Computed values

compound & space group & case & theory & remark & result \\
\hline
SnGeTe2 & Fdd2 & (100) surface, 19.4 Å film & HISS+SOC & - & ionization energy 4.78 eV \\
NbMo3S3Se5 & Cm & Bi substituting for S (next to 2 Mo and 1 Nb), 1 in 6 & r²SCAN+rVV10 & doubtful: the average over energy may be far from the value at the Fermi level itself, and can even change the other way & density of states within about 0.4 eV of the Fermi energy 0.255 states/eV per atom \\
Hf$_4$MoPd$_3$ & P4/mmm, tetragonal & (110) facet, 6.9 Å film & HSE12s & doubtful: it includes the strain energy of another functional's geometry & surface formation energy 1.86 J/m^2 \\
AsSnTe$_3$ & - & lead replacing arsenic in a sheet, 1 in 7 & DFT (LDA) & doubtful: it includes the strain energy of another functional's geometry & substitution energy 0.04 eV \\
Ca$_2$GeS$_4$ & Fddd, orthorhombic & (001) facet, 7.5 Å film & r²SCAN+D3(BJ) & - & ionization energy 6.51 eV \\
niobium diselenide & P6$_3$/mmc, hexagonal & sodium replacing niobium (site 2 of 2), 1 in 12 & vdW-DF-C09 & doubtful: it includes the strain energy of another functional's geometry & substitution energy 2.82 eV \\
AlFe$_3$InSi$_3$ & P$\bar{1}$, triclinic & - & SevenNet-0 (machine-learned potential) & - & polycrystalline transverse sound velocity 2.624 km s⁻¹; θ$_D$ from elastic constants 374.1 K \\
Bi$_4$CdGa$_4$S & Cm, monoclinic & neutral lithium interstitial, 30-atom cell & DFT-PBEsol & - & displacement d$_{max}$ of the most displaced host atom 0.092 Å \\
Mo$_2$Pd$_3$ & I4/mmm, tetragonal & - & MEAM (force field) & doubtful: it relaxed to a cell whose proportions differ from the given one's by over 8% & volume per atom 15.0 Å3/atom \\
GaS$_4$Ta$_4$Te$_4$ & F$\bar{4}$3m, cubic & - & MS1 & - & volume per atom 24.7 Å3/atom \\
Fe2Co3Ga & P-3m1 & (10-10) surface, 10.3 Å film & hybrid DFT (HSE06) & - & electron work function 4.03 eV \\
Cs4RuO4 & I4/m & Br substituting for O, 1 in 16 & DFT-PBEsol & not the ground state; doubtful: the moment doesn't fit the electron count, so bands are partly filled on this k-mesh & net magnetic moment of the simulation cell (spin only) 7.261 Bohr magnetons; largest atomic spin magnetic moment 1.058 Bohr magnetons \\
Pt5NiCu4 & P4/mmm & (110) surface, 7.7 Å film & DFT-PBEsol & - & surface formation energy 2.19 J/m^2 \\
LaIrSn & P31m & In substituting for Sn, 1 in 9 & DFT (r2SCAN) & - & a-axis lattice constant 7.508 Å; length of lattice vector c 4.258 Å; doped-site bond distance d$_{avg}$, averaged over the 12 nearest neighbours 3.198 Å; atomic volume change ΔΩ/Ω$_0$ 0.126 % \\
rubidium silanide & P2$_1$/m, monoclinic & (001) facet, 13.2 Å film & DFT (LDA) & - & calculated energy gap 2.04 eV \\
BaCoO$_5$Ta & C2/c, monoclinic & - & vdW-DF-C09 & - & total magnetic moment per atom 0.50 μB/atom \\